Simulation summary

* a single W adatom on Cu(110) under 1.5% of biaxial tension: transition-state theory on r2SCAN+rVV10 (remark: not checked against measurements; the adatom is metastable, as it's lower once it enters or rearranges the surface; functionals disagree on its spin; the prefactor is assumed, and may be tenfold off) rate per path of exchange with a surface atom (25 °C) 2.2e+10 s⁻¹, rate per path of exchange with a surface atom (100 °C) 5.9e+10 s⁻¹
* Pb_1 on Pt(100): transition-state theory on r2SCAN+rVV10 (remark: this method missed its lab check on barriers; the prefactor is assumed, and may be tenfold off) rate per path of exchange with a surface atom (25 °C) 8.8e-05 s⁻¹, rate per path of exchange with a surface atom (100 °C) 0.16 s⁻¹, rate per path of exchange with a surface atom (250 °C) 840 s⁻¹, rate per path of exchange with a surface atom (400 °C) 97000 s⁻¹
* single manganese adatom on gold (111) subjected to 1.5% in-plane biaxial compression: transition-state theory on r2SCAN+rVV10 (remark: not checked against measurements; the prefactor is assumed, and may be tenfold off) rate per path of exchange with a surface atom (25 °C) 37 s⁻¹, rate per path of exchange with a surface atom (100 °C) 5400 s⁻¹, rate per path of exchange with a surface atom (250 °C) 1.6e+06 s⁻¹, rate per path of exchange with a surface atom (400 °C) 3.8e+07 s⁻¹
* isolated Al adatom on Al(111) with 0.25 ML of Cr substituted into the surface layer: transition-state theory on RPBE with PBEsol's prefactor (remark: not checked against measurements; the added element's arrangement is assumed; the prefactor is assumed, and may be tenfold off) rate per path of exchange with a surface atom (25 °C) 1e+06 s⁻¹, rate per path of exchange with a surface atom (100 °C) 1.6e+07 s⁻¹, rate per path of exchange with a surface atom (250 °C) 3.6e+08 s⁻¹, rate per path of exchange with a surface atom (400 °C) 2.1e+09 s⁻¹
* Zn_1 on Fe(100): transition-state theory on RPBE (remark: the same calculation in r2SCAN+rVV10 missed its lab check on barriers; the prefactor is assumed, and may be tenfold off) rate per path of exchange with a surface atom (25 °C) 440 s⁻¹, rate per path of exchange with a surface atom (100 °C) 51000 s⁻¹, rate per path of exchange with a surface atom (250 °C) 1.1e+07 s⁻¹, rate per path of exchange with a surface atom (400 °C) 2.3e+08 s⁻¹
* Co_1 on Ti(0001): transition-state theory on PBEsol (remark: the same calculation in r2SCAN+rVV10 missed its lab check on barriers; the adatom is metastable, as it's lower once it enters or rearranges the surface; the program warned about an electronic state; functionals disagree on its spin; the prefactor is assumed, and may be tenfold off) rate per path of exchange with a surface atom (25 °C) 5.7e-05 s⁻¹, rate per path of exchange with a surface atom (100 °C) 0.13 s⁻¹, rate per path of exchange with a surface atom (250 °C) 880 s⁻¹, rate per path of exchange with a surface atom (400 °C) 120000 s⁻¹
* single Co adatom on the Mo(110) surface alloy with 25 at.% Cu in the outermost layer: transition-state theory on PBEsol (remark: not checked against measurements; functionals disagree on its spin; the added element's arrangement is assumed; the prefactor is assumed, and may be tenfold off) rate per path of exchange with a surface atom (25 °C) 0.20 s⁻¹, rate per path of exchange with a surface atom (100 °C) 130 s⁻¹, rate per path of exchange with a surface atom (250 °C) 220000 s⁻¹, rate per path of exchange with a surface atom (400 °C) 1.5e+07 s⁻¹